DFT results

With PET-MAD-S 1.6 (machine-learned potential), we obtain for TaVN2 (11-20) (P-6m2, hexagonal) (8.6 Å film) a surface energy of 3.34 J/m².
With PET-OMat-S (machine-learned potential), we obtain for indium nitride (10-10) (6.2 Å film) a surface energy of 1.11 J/m².